Calculated properties

hexagonal AuNi2Sn (space group P-6m2, No. 187) was studied in SevenNet-l3i5 (machine-learned potential), where its minimum optical phonon frequency ω_min at the Γ point (imaginary modes negative) equals 89.94 cm-1.

Within SevenNet-0 (machine-learned potential), RuIrGeSi (space group Pmn21) is found to have a minimum optical phonon frequency ω_min at the Γ point (imaginary modes negative) of 69.01 cm-1.